Simulation summary

r2SCAN+rVV10 run on (101) InP3Sr3 surface [Pnma, #62], top layer Sr (out of SrP), then P (out of SrP) and Sr finished: outward shift δz of outer Sr atoms with respect to mid-slab = 0.07 Å
r2SCAN run on LaRhIn [P-62m], (10-10) surface, ending in La over Rh finished: outward shift δz of outer La atoms with respect to mid-slab = -0.20 Å
r2SCAN run on (10-1) Bi2Ca2O2S3 surface [C2/m, #12], top layer Ca, then O finished: outward shift δz of outer Ca atoms with respect to mid-slab = -1.12 Å
r2SCAN run on Li3DySb2 [P-3m1], (10-10) surface, ending in Li (out of LiSb) over Sb (out of LiSb) and LiDy finished: outward shift δz of outer Li atoms with respect to mid-slab = 0.09 Å
r2SCAN run on SrPd [Cmcm], (001) surface, ending in SrPd over SrPd finished: outward shift δz of outer Pd atoms with respect to mid-slab = -0.15 Å, outward shift δz of outer Sr atoms with respect to mid-slab = 0.02 Å
r2SCAN+rVV10 run on (101) S3SnZr surface [Pnma, #62], top layer Sn, then S and S finished: outward shift δz of outer Sn atoms with respect to mid-slab = -0.17 Å
r2SCAN+rVV10 run on (10-1) C12H12Br2N2Zn surface [P-1, #2], top layer Br (out of H2Br2), then H (out of CH), H, ZnBr (out of ZnCBr), C (out of C2H), half a plane of C2H2, N, CH (out of C2H), N, C (out of ZnCBr), C (out of CH), CH3, CH, C, C2H, CH2, C, H2Br (out of H2Br2) and C finished: outward shift δz of outer Br atoms with respect to mid-slab = 0.06 Å
r2SCAN run on (001) H2I2O3Pb3 surface [C2/m, #12], top layer I, then Pb finished: outward shift δz of outer I atoms with respect to mid-slab = -1.56 Å
r2SCAN+rVV10 run on (10-14) AsSiTe3 surface [R-3, #148], top layer Te, then AsTe and Si finished: outward shift δz of outer Te atoms with respect to mid-slab = -0.02 Å
r2SCAN run on (101) EuPd2Si2 surface [I4/mmm, #139], top layer half a plane of Eu, then Pd finished: outward shift δz of outer Eu atoms with respect to mid-slab = -0.11 Å
r2SCAN run on (10-10) AgPbPr surface [P63mc, #186], top layer half a plane of Pr, then AgPb finished: outward shift δz of outer Pr atoms with respect to mid-slab = -0.45 Å
r2SCAN+rVV10 run on (100) C14H20CuN4O12Zn surface [P-1, #2], top layer O, then H and HO finished: outward shift δz of outer O atoms with respect to mid-slab = -0.31 Å
r2SCAN run on Mg3Ag4 [I4/mmm], (110) surface, ending in Mg3Ag4 over Mg3Ag4 finished: outward shift δz of outer Ag atoms with respect to mid-slab = -0.09 Å, outward shift δz of outer Mg atoms with respect to mid-slab = 0.06 Å
r2SCAN run on LiFe6Ge4 [R-3m], (10-11) surface, ending in half a plane of Li over FeGe finished: outward shift δz of outer Li atoms with respect to mid-slab = -0.15 Å
r2SCAN run on (21-30) hexagonal β-copper thiocyanate surface, top layer CuSCN, then CuSCN finished: outward shift δz of outer Cu atoms with respect to mid-slab = -1.03 Å, outward shift δz of outer C atoms with respect to mid-slab = -0.01 Å, outward shift δz of outer N atoms with respect to mid-slab = -0.19 Å, outward shift δz of outer S atoms with respect to mid-slab = 0.27 Å
r2SCAN run on (100) Au2InY2 surface [P4/mbm, #127], top layer half a plane of In, then Au finished: outward shift δz of outer In atoms with respect to mid-slab = -0.27 Å
r2SCAN run on (31-1) MgO6Sr2Te surface [C2/m, #12], top layer O, then O finished: outward shift δz of outer O atoms with respect to mid-slab = -0.21 Å
r2SCAN run on (01-11) Hf2N2S surface [P-3m1, #164], top layer N, then Hf finished: outward shift δz of outer N atoms with respect to mid-slab = -0.06 Å
r2SCAN run on (010) C2CoLa surface [Cc, #9], top layer C, then LaCoC finished: outward shift δz of outer C atoms with respect to mid-slab = -0.45 Å
r2SCAN run on (112) CaF11Pd2 surface [I4/mcm, #140], top layer F, then 2 F, 2 F and Pd (remark: The work function lies outside the usual range, so it may be wrong) finished: outward shift δz of outer F atoms with respect to mid-slab = 0.32 Å
r2SCAN+rVV10 run on (010) C10H12MnN2O6 surface [C2/c, #15], top layer 2 H (out of O2H2), then 2 O (out of O2H2) and 2 H finished: outward shift δz of outer H atoms with respect to mid-slab = 0.01 Å
r2SCAN+U run on (110) O8P2Rb2V surface [P212121, #19], top layer O, then RbO finished: outward shift δz of outer O atoms with respect to mid-slab = -0.42 Å
r2SCAN run on (100) La3NiPd surface [C2/m, #12], top layer La, then Pd finished: outward shift δz of outer La atoms with respect to mid-slab = -0.11 Å
r2SCAN run on (111) L21 GaNi2Ti surface, top layer half a plane of Ga, then Ni finished: outward shift δz of outer Ga atoms with respect to mid-slab = -0.18 Å
r2SCAN run on (001) PRhTa surface [Pnma, #62], top layer Rh, then P finished: outward shift δz of outer Rh atoms with respect to mid-slab = -0.18 Å
r2SCAN run on (101) Ca2N2Ni surface [I4/mmm, #139], top layer Ca, then N finished: outward shift δz of outer Ca atoms with respect to mid-slab = -0.23 Å
r2SCAN run on (111) Al10CeFe2 surface [Cmcm, #63], top layer half a plane of Fe, then Al finished: outward shift δz of outer Fe atoms with respect to mid-slab = -0.16 Å
r2SCAN run on (001) BiO11Sr2V3 surface [P-1, #2], top layer O, then O and SrBiO finished: outward shift δz of outer O atoms with respect to mid-slab = -0.13 Å
r2SCAN run on (210) GePdTi surface [Pnma, #62], top layer Ge, then Ti finished: outward shift δz of outer Ge atoms with respect to mid-slab = 0.08 Å
r2SCAN+rVV10 run on (001) C12H8Cl2CoN4S2 surface [P-1, #2], top layer Cl, then Cl, H and C finished: outward shift δz of outer Cl atoms with respect to mid-slab = -0.12 Å
r2SCAN run on (10-10) F6GaLiPd surface [P-31c, #163], top layer LiF2 (out of LiGaF4), then GaF2 (out of LiGaF4) and Pd2F4 finished: outward shift δz of outer F atoms with respect to mid-slab = -0.07 Å, outward shift δz of outer Li atoms with respect to mid-slab = -0.21 Å
r2SCAN+rVV10 run on (11-1) Na2CaP2S6·8H2O surface [C2/c, #15], top layer S, then NaPS finished: outward shift δz of outer S atoms with respect to mid-slab = 0.13 Å